{"formula": "amorphous InGaZnO4", "case": "O atom (neighbours Ga at 1.85 Å (which has 4 O), Ga at 1.90 Å (3 O), Zn at 2.27 Å (5 O), In at 2.36 Å (5 O); 2.69 Å from the defect) at an O vacancy (charge +1; the missing O was bonded to 2 In and 1 Ga; nearest metals Ga at 1.9 Å, In at 2.1 Å, In at 3.0 Å, Ga at 3.7 Å and Ga at 3.7 Å)", "xc": "DFT-r2SCAN", "remark": "not checked against measurements; a learned potential made the glass; it may ionize in a larger cell; this form is never the stable one in HSE06", "isotropic ¹⁷O hyperfine coupling [MHz]": -129, "principal ¹⁷O hyperfine value (smallest in size) [MHz]": -116, "principal ¹⁷O hyperfine value (middle in size) [MHz]": -116, "principal ¹⁷O hyperfine value (largest in size) [MHz]": -156}